Calculations on rhombohedral BiScSrBaO$_6$ (space group R3, No. 146) with SOGGA yield a hole mass (harmonic mean over directions) of 2.961 m_e. With HSE06 hybrid DFT, we obtain for Be2Ge2PSbAs2 (space group C2) a hole mass (harmonic mean over directions) of 0.183 m_e and an energy of mixing from Be2Ge2PAs3 and Be2Ge2PSb3 in the C2 structure of 12.11 meV/atom. Calculations on monoclinic Na$_3$KCs$_2$I$_6$ (space group Cm, No. 8) with SOGGA yield a hole mass (harmonic mean over directions) of 1.109 m_e. Calculations on trigonal Nb$_3$TeI$_7$ (space group P3m1, No. 156) with rVV10 (remark: doubtful) yield a hole mass (harmonic mean over directions) of 2.777 m_e. With DFT (PBEsol), we obtain for orthorhombic ordered Cs$_{0.5}$Li$_{0.5}$CuBr$_2$ (space group I222, No. 23) a hole mass (harmonic mean over directions) of 1.511 m_e, a shear modulus (Hill average) of 4.02 GPa, a Young's modulus (Hill average) of 10.63 GPa, a Poisson's ratio (Hill average) of 0.324 and a longitudinal speed of sound in a polycrystal of 1.976 km/s. Calculations on Ba4CaF10 (space group I4/m) with DFT-LDA (remark: doubtful) yield a hole mass (harmonic mean over directions) of 3.917 m_e. With optPBE-vdW, we obtain for tetragonal ordered Mg$_{0.4}$Cd$_{0.6}$Se$_{0.4}$Te$_{0.6}$ (space group I-4m2, No. 119) a hole mass (harmonic mean over directions) of 0.304 m_e. Calculations on a sheet of monoclinic Hf$_3$S$_2$Se$_2$Te$_2$ (space group C2, No. 5) (N = 2 layers) with mBEEF yield a hole mass (harmonic mean over directions) of 0.214 m_e. With rVV10, we obtain for a sheet of Ge4SSe3 (space group P21/m) (1 layer) a hole mass (harmonic mean over directions) of 0.299 m_e. With BEEF-vdW, we obtain for SrIn2N2 (space group P63/mmc) a hole mass (harmonic mean over directions) of 0.115 m_e. With r2SCAN+D3(BJ), we obtain for a sheet of Re2SeTe3 (space group P-1) (2 layers) a hole mass (harmonic mean over directions) of 1.988 m_e. With r2SCAN+D3(BJ), we obtain for WMo4Se10 (space group Cm) a hole mass (harmonic mean over directions) of 0.880 m_e. Calculations on orthorhombic InSn$_2$SbTe$_5$ (space group Cmc2$_1$, No. 36) with r2SCAN-L yield a hole mass (harmonic mean over directions) of 0.374 m_e. With PBEsol+D3(BJ), we obtain for a sheet of SbSeCl (space group R-3m) (2 layers) a hole mass (harmonic mean over directions) of 0.969 m_e. With PBEsol+D3, we obtain for rhombohedral Cd$_2$CsBO$_3$Cl$_2$ (space group R32, No. 155) a hole mass (harmonic mean over directions) of 2.086 m_e, a shear modulus (Hill average) of 7.16 GPa, a Young's modulus (Hill average) of 19.60 GPa, an elastic constant C11 of 66.32 GPa, an elastic constant C12 of 33.66 GPa and an elastic constant C13 of 19.22 GPa. With MS-PBEl, we obtain for BaPbHgO2Br2 (space group Cm) (remark: doubtful) a hole mass (harmonic mean over directions) of 2.046 m_e.